crystal; symmetry; case; functional; remark; result
CdAl4As4Se; R3m; Li on Cd's site; r2SCAN with HSE06 band edges; further charges may be stable; emission FWHM at 300 K for electron capture in charge state 0 0.40 eV
LaYTe3; Cmcm; Te vacancy, site 8f at 0 0.35 0.56; HSE06 hybrid DFT; further charges may be stable; "(+2/+1) level relative to the valence band maximum 0.48 eV; (+2/+1) level's depth below the conduction band minimum 0.09 eV; (+1/0) level relative to the valence band maximum 0.55 eV; (+1/0) level's depth below the conduction band minimum 0.02 eV"
NiSnTeO6(0001); P-31c, No. 163; outermost layer half a layer of NiTe, subsurface 3 O; r2SCAN+U; -; surface energy γ 1.85 J/m2
La4Ti5Si4O22; C2/m, No. 12; -; r2SCAN+U; -; total magnetic moment per atom 0.06 μ_B/atom